DFT results

Within HSE06, Sr$_{2}$ZnTeO$_{6}$ in P2$_{1}$/c is found to have a cell volume per atom of 12.6 Å³ per atom.